Simulation summary

According to Stillinger-Weber (force field), the zinc-blende CdS(110) surface (F-43m) (10.5-Å-thick slab) has a specific surface energy of 0.9 J m⁻².
According to r²SCAN+rVV10, rhombohedral TiAlO3 (R3c) has a calculated E_g of 0.0 eV.
At the PET-OMAD-S (machine-learned potential) level, a neutral vacant Mo site (next to 6 Se) in monoclinic ordered W0.5Mo0.5S0.25Se1.75 (Pm) (24-atom supercell, referenced to the pure elements) (remark: doubtful: it includes the strain energy of another functional's geometry) shows a formation energy E_f of 5.1 eV.
At the PBEsol level, a (110)-cut slab of Co (thickness of about 9 Å, with substitution of the outermost Co by Fe) shows a mean nearest-neighbour (NN) spacing of 2.405 Å, a vertical distance between the top and bottom atoms of 7.249 Å and a substituent–host nearest-neighbor distance in the film of 2.390 Å.